Computed values

compound, space group, case, functional, result
Nb2MoAl7Co, Cm, -, PET-OMat-S (machine-learned potential), heat of formation -0.28 eV/atom
Nb3Ru4Pt, I4/mmm, -, PBEsol, heat of formation -0.19 eV/atom
MnPt7Si2, I4/mmm, "-3% strain along [001], no Poisson relaxation", SOGGA, total magnetic moment per atom 0.42 μB per atom
Cu2CoAl4, P4/mmm, -, HSE06, average DOS within approximately ±0.2 eV of the Fermi level 0.289 states/eV per atom; Voigt–Reuss–Hill shear modulus 67.60 GPa; VRH-averaged elastic modulus E 172.4 GPa; elastic constant C11 246.2 GPa; elastic constant C12 39.33 GPa; elastic constant C13 94.26 GPa
AlAu3O6, C2/m, -0.5% uniaxial strain along [010], HSE06, atomic volume 12.2 Å³ per atom
CuAl6, C2/m, at 15 GPa, r2SCAN, a 4.655 Å; lattice constant b 2.687 Å; c-axis lattice parameter 15.17 Å; density 3.966 g/cm³; ⟨dNN⟩ 2.611 Å; shortest Al–neighbor distance in the first coordination shell 2.510 Å
ordered Sn0.5Si2.5N4, Pm, -, HSE06, shortest Sn–neighbor distance in the first coordination shell 1.925 Å; longest Sn–neighbour distance in the first coordination sphere 1.994 Å
NaC12, -, 2D form, SevenNet-l3i5 (machine-learned potential), heat of formation -0.12 eV/atom
HfGe, P63/mmc, -, TPSS, average DOS within approximately ±0.2 eV of the Fermi level 0.360 states/eV per atom; average Fermi velocity 5.054 10⁵ m/s
Li2CdSiS2Se2, Pm, -, PBEsol, me* 0.23 m₀
CsNdO2, R-3m, -, PBEsol, largest local spin magnetic moment μ_spin 2.835 μ_B
Y2Fe2CGe2, C2/m, -, PBEsol, atomic volume 15.6 Å³ per atom